Simulation summary

With harmonic transition-state theory on RPBE//rev-vdW-DF2, we obtain for the reaction Ir(hfac)(CO)2* → Ir(CO)2* + hfac* on Ir(111) precovered with 5.6 CO per nm² (1.61 nm² cell, hfac: hexafluoroacetylacetonate) (remark: DFT didn't follow the whole path; may be too fast, as any rise to the separated fragments isn't counted; the reactant is unbound in this method, so this means little) a base-10 logarithm of the forward reaction rate constant in s⁻¹ at 200 °C of 4.9, a base-10 logarithm of the forward reaction rate constant in s⁻¹ at 300 °C of 6.3 and a base-10 logarithm of the forward reaction rate constant in s⁻¹ at 400 °C of 7.3.
With harmonic transition-state theory on r2SCAN+rVV10//rev-vdW-DF2, we obtain for the reaction N2H4* → NH2NH* + H* on Rh(211) precovered with 1.7 (EtCp) per nm² (1.78 nm² cell) (remark: the same calculation in rev-vdW-DF2 missed its lab check on clean surfaces' barriers; the slab's lower magnetic state isn't used) a base-10 logarithm of the forward reaction rate constant in s⁻¹ at 200 °C of 7.9, a base-10 logarithm of the forward reaction rate constant in s⁻¹ at 300 °C of 8.8, a base-10 logarithm of the forward reaction rate constant in s⁻¹ at 400 °C of 9.5 and a base-10 logarithm of the per-site reverse rate constant in s⁻¹ at 300 °C and unit coverages of 3.5.
With harmonic transition-state theory on rev-vdW-DF2, we obtain for the reaction Ru(PhEt)(chd)* → Ru(cyclo[CH2CHCHCHCHCH])(PhEt)* + H* on Ru(10-15) precovered with 5.9 O per nm² (1.69 nm² cell, PhEt: ethylbenzene, chd: 1,3-cyclohexadiene) (remark: this method missed its lab check on clean surfaces' barriers; a bond is so stretched that an adsorbate may be little more than its pieces; the layer rearranges into a higher form than its reference, and a lower one may exist; the search may have missed a lower arrangement of the layer; may be too fast, as any rise to the separated fragments isn't counted) a base-10 logarithm of the forward reaction rate constant in s⁻¹ at 200 °C of 12.4, a base-10 logarithm of the forward reaction rate constant in s⁻¹ at 300 °C of 12.4 and a base-10 logarithm of the forward reaction rate constant in s⁻¹ at 400 °C of 12.5.